Computed values

According to r2SCAN meta-GGA, Na3BO3 in P6_3/m has a theoretical min. direct gap of 3.30 eV.